Calculated properties

We ran r2SCAN on TiPtCu<sub>2</sub> (I4/mmm, tetragonal) and found that its electrical resistivity at 300 K is 46 μΩ cm.
When MgSnO<sub>3</sub> (Imma, orthorhombic) is calculated with r2SCAN, the average volume per atom is 11 Å³ per atom.
We ran PBEsol on LiSb3O4Cl2 (Amm2) (remark: without LO-TO splitting) and found that its highest Γ-point phonon frequency is 560 1/cm.
We ran r2SCAN on Ti<sub>2</sub>AlN MAX phase (-0.5% biaxial strain in the (0001) plane) and found that its minimum optical phonon frequency ω<sub>min</sub> at the Γ point (imaginary modes negative) is 108.7 1/cm.
We ran rVV10 on Li2HfCl6 (R-3) (-1% uniaxial strain along [11-20]) (remark: without LO-TO splitting) and found that its highest Γ-point phonon frequency is 319 1/cm.
When Al2AsSb (Pmm2) is calculated with r2SCAN, the density is 3.999 g/cc, the average nearest-neighbour interatomic distance is 2.526 Å, the lattice parameter along the a axis is 4.192 Å, the unit-cell parameter b is 12.63 Å, the unit-cell edge length c is 5.896 Å and the average nearest-neighbor distance at the 4-coordinate Al site is 2.569 Å.
We ran HSE06 on Ni<sub>2</sub>Al<sub>3</sub> (P6<sub>3</sub>/mmc, hexagonal) and found that its calculated E<sub>gap</sub> is 0.0 eV.
When NaMoTl<sub>2</sub>F<sub>6</sub> (Fm-3m, cubic) (-1% biaxial strain in the (111) plane) is calculated with HSE06, the minimum optical phonon frequency ω<sub>min</sub> at the Γ point (imaginary modes negative) is 19.96 1/cm.
When AuAsS<sub>2</sub> (Pm, monoclinic) (on the lattice of AuPS2) is calculated with HSE06+D3, the minimum optical phonon frequency ω<sub>min</sub> at the Γ point (imaginary modes negative) is 77.20 1/cm.
When AuInTe<sub>2</sub> (R3m, rhombohedral) is calculated with HSE06 (remark: doubtful: it includes the strain energy of another functional's geometry), the formation enthalpy is -0.3 eV per atom.
We ran r2SCAN+rVV10 on As<sub>2</sub>S<sub>2</sub>Te (R3m, rhombohedral) and found that its formation enthalpy is -0.1 eV per atom.
When hcp Fe (+0.75% shear strain between [0001] and [1-100]) is calculated with r2SCAN, the average nearest-neighbour interatomic distance is 2.373 Å, the minimum first-shell distance around Fe is 2.373 Å and the distance from Fe to its farthest first-shell neighbor is 2.434 Å.
When Pb<sub>4</sub>SeTe<sub>3</sub> (P4/mmm, tetragonal) (-1.5% biaxial strain in the (110) plane) is calculated with HSE06, the perpendicular strain ε<sub>⊥</sub> along the (110) normal is 0.184 %.
We ran PBEsol on Sr<sub>6</sub>Ca<sub>2</sub>N<sub>4</sub>Se (R3m, rhombohedral) (+1.6% biaxial strain in the (0001) plane, other dimensions held) and found that its energy difference ΔE with respect to the unstrained lattice is 3.828 meV per atom and its avg. in-plane stress (+ = tension) is 1.431 GPa.
We ran PBEsol on Ni<sub>3</sub>Sb (P6<sub>3</sub>/mmc, hexagonal) and found that its density of states N(E) averaged over approximately E<sub>F</sub> ± 0.2 eV is 0.780 states/eV per atom.
Experimentally, unstrained Mn4N (Pm-3m) has a saturation moment per atom of 0.2 μB. When antiperovskite Mn4N (Pm-3m) (+1% uniaxial strain along [001]) is calculated with LDA, the net magnetic moment μ is 2.2 μB per atom.